Calculated properties

compound; symmetry; functional; result
C₁₃H₁₂ClNO₂; #2; r2SCAN+rVV10; V/N 9.4 Å³/atom
Au₄Be₃; #139; r2SCAN meta-GGA; V/N 13.5 Å³/atom
EuCr2B6; Immm; r2SCAN meta-GGA; DOS at EF 0.38 per eV per atom
Y₄Co₃Ni; #25; r2SCAN meta-GGA; formation energy per atom -0.14 eV per atom
RbAcTiS4; P21/m; r2SCAN+rVV10 shifted to the HSE06 gap; "refractive index n (λ → ∞) 2.21; ion-clamped dielectric constant 4.90; refractive index n (λ = 589 nm) 2.34; optical birefringence (λ → ∞) 0.115; refractive-index anisotropy at 589 nm 0.143; Abbe number 13"
CsLiHgF₄; #11; r2SCAN meta-GGA; "energy above hull (E_hull) 60 meV atom⁻¹; atomisation energy per atom 3.31 eV per atom; density ρ 5.86 g cm⁻³; formation energy with SOC -2.412 eV per atom"
Na2PdCl6; R-3; r2SCAN+rVV10; effective mass of electrons 2.10 m0
ZrCuSi₂; #139; r2SCAN meta-GGA; "real permittivity ε′ at 633 nm 2.5; dielectric loss factor ε″ at 633 nm wavelength 23"